## AgSbH<sub>2</sub>Cl<sub>8</sub> (space group C2/m, No. 12)
r²SCAN+rVV10 results
nearest neighbours (H–Cl): 1.30 Å
nearest neighbours (Sb–Cl): 2.38 Å
nearest neighbours (Ag–Cl): 2.70 Å

## C<sub>4</sub>H<sub>2</sub>Cl<sub>2</sub>N<sub>2</sub> (space group P2<sub>1</sub>/c, No. 14)
r²SCAN+rVV10 results
electron mass (along b): 4.4 m_e
electron mass (at 14° from [10−1]): 5.3 m_e
electron mass (at 18° from [101]): 10 m_e

## TlAuSe (space group Imma)
r²SCAN+rVV10 results
plasma frequency: 0.62 eV
rms Fermi velocity: 3.50 ×10⁵ m/s
resistivity times mean free path: 540 ×10⁻¹⁶ Ω m²
lowest plasma frequency: 0.56 eV
highest plasma frequency: 0.69 eV
resistivity times mean free path along best axis: 465 ×10⁻¹⁶ Ω m²

## NaRaY(BO<sub>3</sub>)<sub>2</sub> (space group R-3, No. 148)
r²SCAN results
energy above hull: 6 meV/atom
cohesive energy: 6.27 eV/atom
density: 4.88 g/cm³
formation energy with spin-orbit coupling: -2.987 eV/atom

## C<sub>8</sub>H<sub>6</sub>F<sub>8</sub>N<sub>4</sub>O<sub>8</sub> (space group P2<sub>1</sub>/c, No. 14)
r²SCAN+rVV10 results
distance to the next valence band: 0.00 eV

## Ca<sub>3</sub>Ag<sub>2</sub>Zn (space group P4/mmm, No. 123)
r²SCAN results
states at the Fermi level per eV per atom of its element (Ca 3d): 0.84
states at the Fermi level per eV per atom of its element (Ag 4d): 0.032
states at the Fermi level per eV per atom of its element (Zn 3d): 0.007

## Fe<sub>2</sub>Rh<sub>3</sub>Pt<sub>4</sub> (space group C2/m, No. 12)
r²SCAN results
states at Fermi level with spin-orbit coupling: 0.92 per eV per atom
cohesive energy with spin-orbit coupling: 5.25 eV/atom

## WPd<sub>9</sub>Cu<sub>2</sub> (space group P4/mmm, No. 123)
r²SCAN results
mean Bader charge (W): 1.19 e
mean Bader charge (Pd): -0.19 e
mean Bader charge (Cu): 0.28 e